{"compound": "ErNiAl", "space_group": "P6̄2m", "method": "r²SCAN, from the Fermi surface", "mean plasma frequency [eV]": 4.17}
{"compound": "Sc2Rh5Sb", "space_group": "Pbam", "method": "r²SCAN, from the Fermi surface", "mean plasma frequency [eV]": 2.95}
{"compound": "TcNi", "space_group": "P4/mmm", "method": "r²SCAN, from the Fermi surface", "mean plasma frequency [eV]": 6.89}
{"compound": "Nb5N6", "space_group": "P63/mcm", "method": "r²SCAN, from the Fermi surface", "mean plasma frequency [eV]": 2.74}
{"compound": "NdScSi", "space_group": "I4/mmm", "method": "r²SCAN, from the Fermi surface", "mean plasma frequency [eV]": 2.22}
{"compound": "Fe₂CrAl", "space_group": "Fm3̄m", "method": "r²SCAN, from the Fermi surface", "mean plasma frequency [eV]": 3.45}
{"compound": "Ni3Si", "space_group": "Pm-3m", "method": "r²SCAN, from the Fermi surface", "mean plasma frequency [eV]": 1.97}
{"compound": "UIr", "space_group": "Cmcm", "method": "r²SCAN, from the Fermi surface", "mean plasma frequency [eV]": 3.15}